Calculated properties

| compound | method | remark | formation energy E_f with respect to solid ruthenium and gaseous CH4 and H2 [eV] |
|---|---|---|---|
| Ru(CH3C(CH)C(CH2)CH3) surface species on the (10-15) facet of Ru | RPBE//rev-vdW-DF2 | the same calculation in rev-vdW-DF2 missed its lab check | 5.90 |